In the lab, TaC (phase not stated) shows a mean surface energy of 1.29 J/m² (1373 K).
Q: What does PET-MAD-S 1.6 (machine-learned potential) give for the (110) surface of rock-salt TaC (Fm-3m) (4.7 Å film)?
A: The surface energy γ is 3.83 J/m².